DFT-LDA predicts that a (11-20) slab of trigonal TlCdAsBr6 (space group No. 149) (6.9 Å film) has an E_vac − E_VBM of 7.0 eV. hybrid DFT (HSE06) gives a (010) film of CaPb2Te3 (about 10 Å thick, with Sr for the outermost Ca) an E_vac − E_VBM of 4.6 eV.